Computed values

| formula | space group | method | surface energy per unit area [J m-2] |
|---|---|---|---|
| DyFe2B2(100) surface | Fddd | r2SCAN | 2.06 |